formula  system  functional  remark  result
a-MoO3 with 4.1 OH/nm² (Mo native oxide model)  MoCl5 adsorbed on a full inhibitor layer of butylphosphonic acid (bound by BuPO3H2 + OH* → PC4H10O3* + H2O; 3.4 per nm²), less one molecule per cell,, 1.46 nm² cell, gas at 10 Pa  transition-state theory on optB88-vdW//r²SCAN+rVV10  not checked against measurements; one patch of a glass that a learned potential made; the reference layer relaxed to a lower form; with estimated vibrations  log10 of the equilibrium fractional coverage by the intact molecule, ignoring reactions (400 °C) -5.3
amorphous Al2O3 with 7.2 OH/nm²  reaction [C8H17O3P]H* + MoO2Cl2 → [C8H17O3P]MoO2Cl* + HCl at a full inhibitor layer of octylphosphonic acid (bound by OctPO3H2 → OctPO3H2*; 4.5 per nm²), 1.11 nm² cell  r²SCAN+rVV10  not checked against measurements; from a constrained structure, not a true saddle; one patch of a glass that a learned potential made; the constraint may raise the top; the products lie above the transition state; the reference layer relaxed to a lower form; the slab has a lower form  transition-state energy (relative to the separated reactants) 0.70 eV
amorphous HfO2 with 6.7 OH/nm²  H2O adsorbed on a full inhibitor layer of 1-octanethiol (bound by OctSH + OH* → C8H17S* + H2O; 4.2 per nm²), 1.19 nm² cell, gas at 10 Pa  transition-state theory on ωB97M-V//r²SCAN+rVV10  r2SCAN+rVV10 missed its lab check on layers' densities and losses; one patch of a glass that a learned potential made  log10 of the equilibrium fractional coverage by the intact molecule, ignoring reactions (250 °C) -1.7
bare cubic TaN(100), distorted  (cyclopentadienyl)trimethoxohafnium adsorbed, 1.54 nm² cell  transition-state theory on rev-vdW-DF2//r²SCAN+rVV10  not checked against measurements; a structure isn't fully relaxed; its electronic state is in doubt; the ideal slab's distortion is peculiar to this cell  Arrhenius activation energy of molecular desorption (250 °C) 3.81 eV; log10 of the rate constant of molecular desorption in s⁻¹ (150 °C) -21.8; log10 of the rate constant of molecular desorption in s⁻¹ (250 °C) -13.1; log10 of the rate constant of molecular desorption in s⁻¹ (350 °C) -7.3; log10 of the rate constant of molecular desorption in s⁻¹ (450 °C) -3.0
SiOCH model surface of methylated a-SiO2 (2.8 Si-CH3/nm², 1.4 OH/nm²)  bis(1-dimethylamino-2-propoxo)nickel adsorbed on a full inhibitor layer of (dimethylamino)trimethylsilane (bound by SiMe3(NMe2) + H* → SiC3H9* + C2H7N; 0.7 per nm²), 1.45 nm² cell  transition-state theory on optB88-vdW//r²SCAN+rVV10  not checked against measurements; one patch of a glass that a learned potential made; the slab may have a lower form; with estimated vibrations  Arrhenius activation energy of molecular desorption (250 °C) 1.08 eV; log10 of the rate constant of molecular desorption in s⁻¹ (150 °C) 6.1; log10 of the rate constant of molecular desorption in s⁻¹ (250 °C) 8.6; log10 of the rate constant of molecular desorption in s⁻¹ (350 °C) 10.2
clean Mo(110)  reaction MoO2Cl2 → MoO2Cl2* (between the inhibitors) at a full inhibitor layer of octylphosphonic acid (bound by OctPO3H2 → PC8H18O3* + ½ H2; 5.9 per nm²), less one molecule per cell,, 1.54 nm² cell, gas at 10 Pa  transition-state theory on optB88-vdW//r²SCAN+rVV10  not checked against measurements; from a constrained structure, not a true saddle; the reference layer relaxed to a lower form; the top may be a constrained point on the way into the layer; with estimated vibrations  Arrhenius activation energy of the reaction from the adsorbed state (400 °C) 1.42 eV; log10 of the rate constant of the reaction from the adsorbed state in s⁻¹ (400 °C) 1.2; log10 of the reaction probability per collision (400 °C) -9.0
Ru(0001) + 1 ML H (fcc) vs. a-SiO2, 4.1 OH/nm²  initial uptake of tricarbonyl(trimethylenemethane)ruthenium with no inhibitor, precursor at 10 Pa  transition-state theory on rev-vdW-DF2//r²SCAN+rVV10 (no better than guessing on published processes)  this method missed its lab check on sticking probabilities; first steps on ideal surfaces, not a film's selectivity; one patch of a glass that a learned potential made; the reference surface relaxed to a lower form; the slab has a lower form; this approach missed its lab check on selectivity  log10 of the uptake rate on H-covered Ru over that on SiO2 (150 °C) -9.2
TiN(111) fully covered by NH groups sitting where the next N atoms would be  reaction N-H* + Hf(OtBu)4 → N-Hf(OtBu)3* + tBuOH (Hf(OtBu)4 = tetrakis(tert-butoxo)hafnium), 1.47 nm² cell  r²SCAN+rVV10  the saddle covers only part of the step  Bader charge of the reacting H atom at the transition state 0.41 e; Bader charge of the reacting Hf atom at the transition state 2.66 e; Bader charge of the reacting O atom at the transition state -1.24 e